amorphous Al2O3 with 7.2 F per nm², Al atom (bonded to 2 C and Cl, and to F of the surface) of intact adsorbed AlMe2Cl, coverage 0.90 per nm² by PBEsol ΔSCF on r2SCAN+rVV10 geometries (remark: its lab check passed, but had no case like this; one small patch, and a learned potential made the glass; the surface is metastable, as it has a lower form; a bond of the surface opens) → Al 2p3/2 CLS relative to the substrate component -0.99 eV
CH3C(O)CHCHCHCH on Ru(0001) by RPBE//rev-vdW-DF2 (remark: the same calculation in rev-vdW-DF2 missed its lab check) → energy of formation from CH4(g), H2O(g) and H2(g) 7.03 eV
elimination of a neutral Cl atom from the gas-phase HfCl3(NiPr2)⁺ cation, with rearrangement of the resulting HfCl2(NiPr2)⁺ by ωB97M-V//ωB97X-D3(BJ) (remark: not checked against measurements) → fragmentation energy at 0 K 3.27 eV
amorphous mixed oxide of indium, gallium and zinc in the atomic proportions 3:1:2, O atom (bonded to 3 In; to 2 In and 1 Zn without the defect; 2.57 Å from the defect) at interstitial H (charge -1; as H on metal; nearest metals Zn at 1.6 Å, In at 2.1 Å, Zn at 2.6 Å, Zn at 2.7 Å and Zn at 3.1 Å) by HSE06 on r2SCAN geometries (remark: such values missed their lab check; a learned potential made the glass; usually not the lowest form at this charge) → electric quadrupole coupling constant C_Q of the O-17 nucleus 5.39 MHz
cyclo[CH(O)CH2CH2CHCHCH2CH2CH]* + * → cyclo[CCH2CH2CH(O)CHCH2CH2CH]* + H* over Rh(211) by harmonic transition-state theory on optB88-vdW//rev-vdW-DF2 (remark: the same calculation in rev-vdW-DF2 missed its lab check on barriers) → log10(k_1/s⁻¹), forward step, T = 200 °C 9.2, log10(k_1/s⁻¹), forward step, T = 300 °C 9.8, log10(k_1/s⁻¹), forward step, T = 400 °C 10.3, log10 k_b (s⁻¹ per site, unit coverages) at 300 °C 7.0
LuNi2B2C (space group I4/mmm, #139), r2SCAN structure by r²SCAN → ρλ along the a axis at constant λ 9.65 ×10⁻¹⁶ Ω m², ρλ along the c axis at constant λ 9.77 ×10⁻¹⁶ Ω m², ρ×λ figure of merit (constant mean free path, from the isotropic average of the conductivity tensor) 9.69 ×10⁻¹⁶ Ω m²
zinc-blende GaP (space group F-43m), O on P's site next to interstitial H, in its lowest form at each charge by HSE (remark: not checked against measurements) → (+2/0) charge transition level above the VBM at -1.5% hydrostatic volume change 0.554 eV, (+2/0) charge transition level above the VBM at +1.5% hydrostatic volume change 0.697 eV, ε(+2/0) − E_VBM for the lowest-energy orientation under [110] uniaxial stress at -1% strain 0.535 eV, ε(+2/0) − E_VBM for the lowest-energy orientation under [110] uniaxial stress at +1% strain 0.591 eV
gaseous ZrCl4(NMe3), name: tetrachloro(trimethylamine)zirconium by ωB97X-D3(BJ) → Zr–Cl interatomic distance (central atom to ligand) 2.352 Å, R_Zr–N 2.470 Å, smallest ∠(Cl–Zr–Cl) 96 deg, maximum Cl-Zr-Cl angle 119 deg, smallest angle between Zr–Cl and Zr–N bonds at the same Zr atom 84 deg, largest Cl–Zr–N bond angle 180 deg
bare amorphous HfO2, (dimethylamino)trimethylsilane adsorbed, 1.19 nm² cell, gas at 10 Pa by transition-state theory on r2SCAN+rVV10 (remark: one patch of a glass that a learned potential made) → log10 θ_mol,eq (fractional, non-reactive) at 250 °C 0.0
alpha-quartz SiO2, point defect Pt_i, net spin 0 μB at charge +2 and 1 μB at charge +1 by r²SCAN → total mass-weighted distortion ΔQ (+2/+1) 6.24 amu^½ Å, maximum atomic displacement between charge states +2 and +1 0.43 Å
the reaction Ti(N(CH3)2)2Cl2* + Al(CH3)2* → Ti(N(CH3)2)2Cl* + Al(CH3)2Cl* on Al-terminated Al3Ti(110) by harmonic transition-state theory on r2SCAN+rVV10//rev-vdW-DF2 (remark: the same calculation in rev-vdW-DF2 missed its lab check on barriers; an adsorbate has partly split; may include the slab's own magnetism; further bonds break past the saddle) → log10 k_b (s⁻¹ per site, unit coverages) at 300 °C 7.5
bare W(110), Ta atom (in Cl4Ta; bonded to 4 Cl, and to 4 W of the surface) of reacted TaCl5 (split into Cl4Ta (on W) and Cl (on W)), coverage 0.88 per nm² by r2SCAN ΔSCF on r2SCAN+rVV10 geometries (remark: its lab check passed, but had no case like this; its calibration, in a metal, may not carry over; other products may be lower; less sure for a transition metal in a compound) → Ta 4f7/2 BE (vs. E_F, one-point calibration to experiment) 23.70 eV
monoclinic (P21/c) Hf0.5Zr0.5O2 with Ga on 12.5% of the cation sites and compensating vacancies on 3.12% of the O sites, clamped to the polar phase's (111) plane at -2% biaxial strain, in its own lowest orientation, one quasi-random Hf14Zr14Ga4O62 cell by r2SCAN+rVV10 (remark: the monoclinic phase is strongly distorted) → effective coordination number around Ga 5.0, average length of bonds to Ga 1.945 Å, effective coordination number around Hf 6.4, average length of bonds to Hf 2.109 Å, effective coordination number around Zr 6.2, average length of bonds to Zr 2.114 Å
2×1-reconstructed Si(001), otherwise H-terminated, reaction SiH2Cl2(g) → SiH2Cl* + Cl* (dissociative adsorption; SiH2Cl goes to the C atom and Cl to the Si atom) at the two atoms of one dimer (bare Si and bare C), 2.36 nm² cell by transition-state theory on rev-vdW-DF2//r2SCAN+rVV10 (remark: r2SCAN+rVV10 missed its lab check on barriers) → log10 of the rate constant in s⁻¹ from the adsorbed state at 800 °C 11.6, log10 of the rate constant in s⁻¹ from the adsorbed state at 1000 °C 11.6
Si–N bond-breaking reaction between OH⁻ and a cluster mimicking silicon nitride (Si(NH2)3-NHSi(NH2)3) under aqueous conditions, 3 further explicit waters, etchant at 1 mol/L, associative path by LC-ωPBE-D3(BJ)/SMD//B3LYP-D4 (remark: this method missed its lab check; in ωB97M-V/SMD it lies below a neighboring minimum, so is no barrier from that side) → ΔG‡(TS2, H transfer) measured from the separated reactants at 25 °C 45.0 kJ/mol
wz-GaN, (0001) film at +3% biaxial strain, uniform polarization reversal through the layered hexagonal structure by GGA-PBEsol (remark: not checked against measurements) → transition-state energy for polarization switching, relative to the initial polar state 421.0 meV per formula unit
Al(CH3)3 adsorbed on the bare TaC(100) surface, coverage 0.78 per nm², intact by vdW-DF2 → minimum Al-C distance between adsorbate Al and surface C 2.10 Å
gas-phase dissociative ionization e⁻ + HfMe2 → HfMe + CH3⁺ + 2 e⁻ by B2GP-PLYP-D3(BJ)//ωB97X-D3(BJ) (remark: not checked against measurements; the spin-orbit correction may lower a closed shell slightly too much) → thermodynamic energy threshold E_thr at 0 K 12.80 eV
Cu2O(100) slab with 5.6 bridge-bonded OH per nm² (native Cu oxide model), reaction HfCpCl3 → Hf(C5H5)Cl2* + Cl* (with one of the surface's OH pulled off it and onto the Hf, so that the unit has no bond to the surface; HfCpCl3 = trichloro(cyclopentadienyl)hafnium), 1.43 nm² cell, gas at 10 Pa by transition-state theory on r2SCAN+rVV10 (remark: this method missed its lab check on sticking probabilities; an approximate top, which may be no true saddle; includes a rearrangement of the surface; with estimated vibrations) → log10 of the attempt frequency for reaction from the adsorbed state in s⁻¹ at 250 °C 12.5, log10[k(250 °C)/s⁻¹] for the adsorbed precursor state reacting 11.3
gaseous Ag(MeCp), name: (methylcyclopentadienyl)silver by ωB97M-V//ωB97X-D3(BJ) → cation energy change on optimisation from the neutral molecule's geometry (cation isomerises) -0.38 eV, energy of the optimised anion relative to the vertically formed anion -0.15 eV
interstitial O near the interface of amorphous HfO2 on amorphous InGaZnO4, 0.5 Å into the amorphous HfO2 from interface 1, bonded to 1 O + 1 Zn at charge +2, bonded to 1 Hf + 1 In + 1 Zn at charge -2 by HSE (remark: one site in one model; the defect moves or rebonds away from this site; its depth differs with its charge) → net spin magnetic moment in charge state -2 0.00 μ_B, d_min of the O atom (bond to Zn, q = -2) 1.996 Å, IAO atomic charge of O for the defect in charge state -2 -0.97 e
a 5-layer stack of WSe2 in AbA CaC AbA BcB CbC stacking, sites lettered from the bottom, anions in capitals by LDA (remark: not checked against measurements) → VBM relative to the vacuum level above -5.109 eV, CBM energy referenced to the top-surface vacuum level -4.157 eV
H-capped Si(111) with H bonded 1:1 to the top-layer Si atoms, C atom (in CHF2; bonded to H and 2 F, and to Si of the surface) of reacted CF2 (turned into CHF2 (with H from the slab, on Si)), coverage 0.87 per nm² by r2SCAN+rVV10 (remark: other products may be lower) → d_C-H 1.10 Å, d_C-F 1.38 Å, interatomic distance of the C-Si bond (adsorbate to substrate) 1.94 Å, Δz above the uppermost heavy atom of the adsorbate-free surface 1.9 Å
SrTiO3–SrHfO3 perovskite superlattice with (001) orientation, 1 and 1 cation planes in turn, stress-free, space group Pc, pseudocubic axes a ≤ b, single domain at 0 K and fixed strain by r2SCAN+rVV10 with PBEsol's Born charges and ε∞ (remark: this method missed its lab check; the cell is polar, so this may be a frozen ferroelectric's response; its symmetry isn't settled; omits the quantum motion that keeps real SrTiO3 non-polar) → ⟨ε_s⟩ 50.1, out-of-plane ε_s 43.2, static dielectric tensor component ε_aa 53.6, static dielectric constant along b 53.6, static dielectric constant along c 43.2